ωB97X gives MgZnSe2 (R-3m, rhombohedral) (-3.6% biaxial strain in the (10-10) plane) a calculated Eg (direct) of 5.842 eV.